Computed values

Q: What does r²SCAN give for the La–Ta complex (La_Hf–Ta_Hf) in monoclinic hafnium dioxide (ground-state configuration in each charge state) (remark: not checked against measurements)?
A: The lowest principal value of the elastic dipole (positive if it expands the crystal) (charge 0) is 8.0 eV, the middle principal value of the elastic dipole (positive if it expands the crystal) (charge 0) is 15.8 eV and the highest principal value of the elastic dipole (positive if it expands the crystal) (charge 0) is 19.3 eV.